{"compound": "CuF2", "space_group": "Cmmm, no. 65", "method": "r2SCAN+U", "d_NN(Cu–F) [Å]": 1.85}
{"compound": "NiCo2AsO6", "space_group": "R3, no. 146", "method": "r2SCAN+U", "energy offset ΔE to the next same-spin valence band [eV]": 0.00}